Calculated properties

Within Boltzmann equation in r2SCAN+rVV10, AgMg2AlSe4 [I-42m, No. 121] is found to have a fractional contribution of intermode tunnelling to κ_ph at T = 300 K from the phonon Boltzmann equation in r2SCAN of 4.00 %, a r2SCAN Boltzmann-transport lattice thermal conductivity anisotropy (highest/lowest direction) at 300 K of 1.04, a lattice thermal conductivity along the least conductive direction at 300 K (BTE, r2SCAN) of 2.49 W m-1 K-1, an average phonon linewidth-to-frequency ratio at 300 K from the Boltzmann transport equation with r2SCAN of 2.00 % and a κ_l,avg (300 K, phonon BTE, r2SCAN) of 2.56 W m-1 K-1.